Calculated properties

Boltzmann equation in r2SCAN+rVV10 predicts that Al4SbAs3 (P-43m, no. 215) has a coherence fraction κC/(κP + κC) at room temperature from r2SCAN BTE calculations of 0.40 %, a ratio of κL in the most conductive direction to that in the least conductive at room temperature (Boltzmann transport, r²SCAN) of 1.00, a smallest principal value of the lattice thermal conductivity tensor at room temperature from the Boltzmann transport equation with r²SCAN of 52.79 W/m-K, a r2SCAN BTE mode-averaged phonon linewidth normalized by frequency at room temperature of 0.25 % and an isotropically averaged lattice contribution to the thermal conductivity at room temperature (vdW-corrected r2SCAN) of 52.8 W/m-K.
a model fitted to full electron-phonon transport (PBEsol, on bands fitted to HSE06's) predicts that Sm2O2S (P-3m1) has a peak directionally averaged thermoelectric power factor for holes, predicted by a model fit to full matrix elements of 5.5 μW/(cm K²) and an optimal orientation-averaged n-type S²σ from a model fitted to full e-ph matrix elements of 4.8 μW/(cm K²).